HgZnSe2 (mercury zinc selenide) [P3m1] ((10-10) plane strained biaxially by +1.6%, remaining dimensions unchanged) was studied in TPSS, where its strain energy per atom equals 2.043 meV per atom and its mean in-plane stress σ∥ (positive = tensile) equals 1.728 GPa.
MoW3GeSi7 [Imm2] ((001) plane strained biaxially by +2.4%, remaining dimensions unchanged) was studied in DFT-PBEsol (remark: doubtful), where its strain energy per atom equals 24.82 meV per atom.
Within DFT (LDA), InGaCl2Br2 [C2/m] (-1% biaxial strain in the (100) plane) is found to have a strain energy per atom of 0.988 meV per atom and a mean in-plane stress σ∥ (positive = tensile) of -0.649 GPa.
InSbPAs [Pmm2] ((010) plane strained biaxially by +1.5%, remaining dimensions unchanged) was studied in PET-OMAD-S (machine-learned potential), where its strain energy per atom equals 3.220 meV per atom and its mean in-plane stress σ∥ (positive = tensile) equals 1.357 GPa.
Within rigid-ion Morse (force field), tetragonal BaTiO3 [P4mm] (+1.2% biaxial strain in the (110) plane) (remark: doubtful) is found to have a strain energy per atom of 3.913 meV per atom and a mean in-plane stress σ∥ (positive = tensile) of 3.989 GPa.
Na2SnWO6 (sodium tin tungsten oxide) [R-3] (under biaxial strain of +0.75% in the (0001) plane) was studied in DFT-PBEsol, where its strain energy per atom equals 0.988 meV per atom and its mean in-plane stress σ∥ (positive = tensile) equals 2.035 GPa.
Ag7CuNi4Sn4 intermetallic [Pm] (under biaxial strain of +1% in the (010) plane) was studied in MACE-MPA-0 (machine-learned potential), where its strain energy per atom equals 0.869 meV per atom and its mean in-plane stress σ∥ (positive = tensile) equals 0.802 GPa.
Sn4Ge9Si3 [Cm] (under biaxial strain of -3% in the (100) plane) was studied in GFN1-xTB (tight binding), where its strain energy per atom equals 19.08 meV per atom and its mean in-plane stress σ∥ (positive = tensile) equals -4.091 GPa.
Within PET-OMAD-S (machine-learned potential), ε-Cu3Sn [Pmmn] (-1% uniaxial strain along [001]) is found to have a strain energy per atom of 0.336 meV per atom and an axial stress under uniaxial loading (tensile positive) of -0.795 GPa.
Within DFT-r2SCAN, a sheet of ZrTiSnSe6 (zirconium titanium tin selenide) (biaxial in-plane strain ε = -1.2%) is found to have a strain energy per atom of 3.141 meV per atom and an avg. in-plane σ2D (tension > 0) of -1.046 N/m.
Within PET-MAD-S 1.6 (machine-learned potential), TiTaNb2Co4 intermetallic [Amm2] (ε_[001] = -0.8%, uniaxial) is found to have a strain energy per atom of 0.515 meV per atom and an axial stress under uniaxial loading (tensile positive) of -1.529 GPa.
Within DFT-PBE, Hg2Cd5SeTe6 [Imm2] (under biaxial strain of +3% in the (001) plane) is found to have a strain energy per atom of 6.769 meV per atom and a mean in-plane stress σ∥ (positive = tensile) of 1.015 GPa.
Within PET-MAD-S 1.6 (machine-learned potential), α-PbO2-type SnO2 [Pbcn] (under biaxial strain of -2% in the (010) plane) is found to have a strain energy per atom of 10.04 meV per atom and a mean in-plane stress σ∥ (positive = tensile) of -6.702 GPa.
Within PET-OMat-S (machine-learned potential), a sheet of ZrSeTe (+1.6% uniaxial strain in its plane, at right angles to a shortest lattice vector, other dimensions held) is found to have a strain energy per atom of 1.541 meV per atom and a uniaxial membrane stress (negative in compression) of 0.700 N/m.
Within PET-OMat-S (machine-learned potential), a sheet of ZrSnSe4 (-1% biaxial strain in its plane) is found to have a strain energy per atom of 1.840 meV per atom and an avg. in-plane σ2D (tension > 0) of -0.702 N/m.
Within DFT-PBEsol, InAlO3 (indium aluminum oxide) [R32] (ε_[1-100] = +1.5%, uniaxial) is found to have a strain energy per atom of 1.752 meV per atom and an axial stress under uniaxial loading (tensile positive) of 3.706 GPa.
Si3Ge2C3 [Cmm2] (under biaxial strain of -0.75% in the (001) plane) was studied in DFT-PBE, where its strain energy per atom equals 1.388 meV per atom and its mean in-plane stress σ∥ (positive = tensile) equals -2.151 GPa.
Within PET-MAD-S 1.6+D3(BJ) (machine-learned potential), GaAlO3 (gallium aluminum oxide) [R-3] (under biaxial strain of -0.8% in the (0001) plane) is found to have a strain energy per atom of 1.947 meV per atom and a mean in-plane stress σ∥ (positive = tensile) of -4.374 GPa.
InGa3AlSb5 [R3m] (-1% biaxial strain in the (0001) plane) was studied in PET-OMAD-S+D3(BJ) (machine-learned potential), where its strain energy per atom equals 1.925 meV per atom and its mean in-plane stress σ∥ (positive = tensile) equals -1.078 GPa.
CoIrGeSi [P21] (ε_[100] = +0.75%, uniaxial) was studied in PET-OMat-S (machine-learned potential), where its strain energy per atom equals 0.259 meV per atom and its axial stress under uniaxial loading (tensile positive) equals 0.870 GPa.
In2AsP [P-4m2] (under biaxial strain of -1.2% in the (001) plane) was studied in GFN1-xTB (tight binding), where its strain energy per atom equals 1.536 meV per atom and its mean in-plane stress σ∥ (positive = tensile) equals -0.748 GPa.
Within optB88-vdW, CaMgCd2Cl8 (calcium magnesium cadmium chloride) [P2/m] (applied [010]–[100] shear of +1.12%) is found to have a strain energy per atom of 0.162 meV per atom and a shear stress component of 0.185 GPa.
Cs3RbCl4 (cesium rubidium chloride) [Cmmm] (under biaxial strain of -1% in the (001) plane) was studied in PET-OMat-S (machine-learned potential), where its strain energy per atom equals 0.857 meV per atom and its mean in-plane stress σ∥ (positive = tensile) equals -0.387 GPa.
Within PET-OMat-S (machine-learned potential), RuCo4Si10 (ruthenium cobalt silicide) [I4/mmm] ((001) plane strained biaxially by +2%, remaining dimensions unchanged) is found to have a strain energy per atom of 8.829 meV per atom and a mean in-plane stress σ∥ (positive = tensile) of 5.063 GPa.